First-principles data

- GaRu₅ in Cmmm, No. 65, on the lattice of Fe5Ga: PBEsol density of states within about 0.2 eV of the Fermi level 0.888 states/eV per atom
- Ca4Au in Pm-3m: MS2 density of states within about 0.2 eV of the Fermi level 0.995 states/eV per atom
- CSi₃ in C2/m, No. 12: LDA density of states within about 0.2 eV of the Fermi level 0.249 states/eV per atom
- MoVS3Te in P3m1: rVV10+SOC density of states within about 0.2 eV of the Fermi level 0.272 states/eV per atom, largest spin moment on one atom 0.706 μB, largest orbital moment on one atom, in size 0.007 μB